Simulation summary

Crystal & Space group & Case & Theory & E_vac − EF [eV] \\
\hline
LaHfNbN3 & P21/m & (100)-oriented surface, d_slab = 16.7 Å & HSE06 & 3.08 \\
Ti4In & Immm & (010)-oriented surface, d_slab = 7.8 Å & PBEsol & 3.85 \\